Crystal & System & Functional & Remark & Result \\
\hline
O out-diffusion at the Ru(0001) surface & the most weakly bound atom of an adsorbed layer of 15.7 O atoms/nm² (9 per cell), with the others left on the surface, from its most stable site 2.15 to 4.3 Å deep to that up to 2.15 Å deep & RPBE on rescaled rev-vdW-DF2 geometries & not checked against measurements & overall energy barrier without zero-point correction 1.15 eV \\
α-cristobalite SiO2(101) surface with 4.9 single silanol groups/nm² & reaction O-H* + ZrCp(NMe2)3 → O-Zr(NMe2)3* + CpH (first ligand exchange), 1.63 nm² cell & r²SCAN+rVV10 & this method missed its lab check on barriers; a barrierless path may exist; a higher saddle may lie on the way; includes a rearrangement after desorption & overall barrier for reaction and desorption, taken as the largest uphill energy difference from any earlier to any later state 0.83 eV \\
F-terminated m-HfO2(-111) (18.3 F nm⁻²) & ligand transfer F* + PCl3 → Cl* + PFCl2, which hands Cl to a top Hf atom (originally bonded to 5 F and 3 O), 1.31 nm² cell & r²SCAN+rVV10 & this method missed its lab check on barriers; a lower path may exist; other bonds change too; the product has a lower form; the starting site has a lower form; the surface is metastable, as it has a lower form & effective barrier including desorption, defined as the largest rise from any state to a later state 1.54 eV \\
bare (1-102) surface of α-Al2O3 & etch step *OH + *OH → *O + H2O(g) (H2O forming from OH and a neighbouring OH; once the site has reacted with 2 HF), 1.22 nm² cell & rev-vdW-DF2//r²SCAN+rVV10 & not checked against measurements; a better way to the gas may need less; the initial surface may have a lower form & overall reaction barrier, taken as the greatest climb from any state to a later one on the energy profile including desorption 3.77 eV \\